Simulation summary

Crystal, Space group, Theory, Density of states N(E) averaged over approximately EF ± 0.2 eV [states/eV per atom], Fermi-surface average of vF [10⁵ m/s]
hexagonal TiZr₂, "P6/mmm, no. 191", r²SCAN, 1.013, 2.903